Calculated properties

compound  space group  system  theory  result
NbAs  I4₁md  -  CHGNet 0.3.0 (machine-learned potential)  lowest ω_opt(Γ) (< 0 if imaginary) 83.61 cm^-1
In₂BAlN₄  I4̄  -  GGA-PBEsol  volume 11 Å3/atom
MoTe₂  P2₁/m  +0.5% uniaxial strain along [010]  r2SCAN+D3(BJ)  maximum first-shell Te–neighbour separation r_max 2.821 Å; mean lateral strain ε_lat -0.284 %
ZrPtSe₄  P2/m  -  r2SCAN+D3(BJ)  E_form -0.9 eV atom⁻¹